PBEsol run on 27H-SiC [P3m1] finished: conduction-band effective mass = 0.45 m_0 [experimental value: SiC (α, wurtzite, P63mc): electron mass = 0.6 m_e]
r2SCAN run on NaAgS [Cmme, No. 67] finished: conduction-band effective mass = 0.37 m_0